Q: What does r2SCAN meta-GGA give for the iridium copper germanide IrCuGe [Fdd2, No. 43]?
A: The formation energy per atom is -0.06 eV atom⁻¹.

Q: What does HSE06 hybrid DFT give for HgWO4 [C2/c]?
A: The formation energy per atom is -1.54 eV atom⁻¹.
In experiments on it, the formation enthalpy is -937 kJ/mol (298 K).

Q: What does r2SCAN meta-GGA give for the lithium zinc oxide Li₂ZnO₂ [I4̄2d, No. 122]?
A: The formation energy per atom is -1.77 eV atom⁻¹.

Task: estimate the r2SCAN meta-GGA result for the yttrium scandium sulfide YScS₃ [Pnma, No. 62].
Answer: formation energy per atom -2.30 eV atom⁻¹

Task: estimate the r²SCAN+rVV10 result for the tungsten molybdenum telluride WMoTe₄ [Pmn2₁, No. 31].
Answer: formation energy per atom -0.20 eV atom⁻¹

Task: estimate the r2SCAN meta-GGA result for the europium nickel copper arsenide Eu₂NiCuAs₂ [Pc, No. 7].
Answer: formation energy per atom -0.95 eV atom⁻¹

Task: estimate the GGA-PBE result for Sb2O2(SO4) [C2].
Answer: formation energy per atom -1.30 eV atom⁻¹

Task: estimate the GGA-PBEsol result for Cu3SnS5 [R3m].
Answer: formation energy per atom -0.32 eV atom⁻¹